First-principles data

When a V_O–2H complex near the a-Al2O3/β-Ga2O3(-201) interface (3.3 Å into the β-Ga2O3 from interface 1) is calculated with r2SCAN (remark: one site in one model; includes a wider rearrangement of the stack; its depth differs with its charge; not checked against measurements), the passivation reaction energy (negative if exothermic) exchanging atoms with H2 molecules (Fermi level at mid-gap of β-Ga2O3) is -1.23 eV.